Simulation summary

formula, space group, system, functional, remark, result, lab value
Zr2InN, P63/mmc, -, r²SCAN+rVV10, -, G 89 GPa; elastic modulus (E) 221 GPa, -
Ni3Sb, Pmmn, -, DFT (r2SCAN), -, mass per unit volume 9.87 g/cm³; formation energy with respect to competing phases 34 meV atom⁻¹; cohesion energy 4.20 eV per atom; total DOS at the Fermi energy 0.70 per eV per atom, -
strontium pernitride (SrN2), I4/mmm, -, DFT (r2SCAN), -, average volume per atom 15 Å³ per atom, -
GeRu3O8, Immm, -, DFT-PBEsol, -, average surface energy of the equilibrium crystal shape 1.38 J m⁻²; dominant facet family's share of the equilibrium crystal shape (ECS) area 23 %; Wulff shape flatness 1.408; elongation of the Wulff shape 1.04; Wadell sphericity of the Wulff polyhedron 0.92; E_form (5 nm NP) -1.110 eV per atom, -
orthorhombic elemental iodine, Cmce, -, r²SCAN+rVV10, -, E_f 0.0 eV per atom, -
NbTe3, Cmcm, -, DFT (r2SCAN), -, magnetic moment per atom 0.0 μ_B/atom, -
SrBi2Te4, R-3m, "neutral vacancy on the tellurium sublattice (V_Te), Te-rich", r²SCAN+rVV10, -, defect formation energy 2.2 eV, -
BaBi2O6, P-31m, neutral Bi vacancy, DFT (r2SCAN), -, change in total cell magnetization due to one vacancy 1 μB, -
Ag2CdSiO4, I-4, temperature: 300, "PET-MAD, anharmonic (SCPH), at 300 K, on a structure that the potential relaxed and DFT didn't", -, SCPH atomic volume at 300 K using a machine learning interatomic potential 13.50 Å³ per atom, -
CoBe, Pm-3m, (210) surface, DFT (r2SCAN), -, WF 4.5 eV, -
Cu2CrS4, P-42m, -, r²SCAN+rVV10, -, average volume per atom 20 Å³ per atom, -
scheelite-type hafnium germanate, -, -, DFT (r2SCAN), -, mass per unit volume 8.44 g/cm³; formation energy with respect to competing phases -18 meV atom⁻¹; cohesion energy 6.43 eV per atom, -
Sc2AlN, C2/c, -, hybrid DFT (HSE06), -, calculated bandgap energy 0.0 eV, -
KLa2NbO6, C2/m, -, DFT (r2SCAN), -, E_f -3.3 eV per atom, -
FeZrSbO6, P312, -, hybrid DFT (HSE06), -, calculated minimum vertical gap between the valence and conduction bands 3.70 eV; mass per unit volume 5.87 g/cm³; formation energy with respect to competing phases 51 meV atom⁻¹, -
YCu4Si3, P4/mmm, (112) surface, DFT (r2SCAN), -, surface formation energy 1.4 J m⁻², -
ZrAuAl2, P4/mmm, -, DFT (r2SCAN), -, calculated bandgap energy 0.0 eV, -
Sr8Hg7CdS16, P-1, -, HSEsol, -, calculated band gap including spin-orbit coupling 2.96 eV; mass per unit volume 5.38 g/cm³; formation energy with respect to competing phases 71 meV atom⁻¹, -
BaAl(BO3)F2, P63/m, -, DFT (r2SCAN), -, magnetic moment per atom 0.0 μ_B/atom, -
Ba2SrPd, Pnma, (021) surface, DFT (r2SCAN), -, WF 2.5 eV, -
HgZn3Se4, Pmn21, -, DFT (r2SCAN), -, magnetic moment per atom 0.0 μ_B/atom, -
Y2ReAl3, R-3m, (11-23) surface, r²SCAN+rVV10, -, surface formation energy 1.7 J m⁻², -
Th3RuTe2, Cmcm, -, r²SCAN+rVV10, -, E_f -0.9 eV per atom, -
Dy2Co2In, Cmmm, -, DFT (r2SCAN), -, E_f -0.4 eV per atom, -
MgZn2Se3, Cc, Sb on Se's site, "r²SCAN, against HSE06's band edges", -, acceptor ionization energy 1.43 eV; deepest defect level measured from the nearest band edge 1.35 eV, -
Ba4SrHf5O15, R-3m, -, DFT (r2SCAN), -, average volume per atom 14 Å³ per atom, -
Al7Ru8IrO32, P-1, -, DFT (r2SCAN), -, G 114 GPa; elastic modulus (E) 295 GPa, -
Cu2ZnSiTe2S2, C2, -, hybrid DFT (HSE06), -, E_f -0.5 eV per atom, -
lithium beryllium silicate (Li2BeSiO4), I-4, -, DFT (r2SCAN), -, E_f -2.8 eV per atom, -
ScSe2, C2/m, -, DFT (r2SCAN), -, average volume per atom 24 Å³ per atom, -
rocksalt columbium carbide, Fm-3m, -, DFT-PBEsol, -, mass per unit volume 7.91 g/cm³; formation energy with respect to competing phases 12 meV atom⁻¹; total DOS at the Fermi energy 0.36 per eV per atom, "density = 7.82 g/cm³ (cubic, theoretical (fully dense))"
TeSO4, Cc, -, G0W0 with the Bethe-Salpeter equation (from r²SCAN), "estimated for the indirect exciton, with the direct one at 4.69 eV", calculated G0W0+BSE optical gap 4.34 eV, -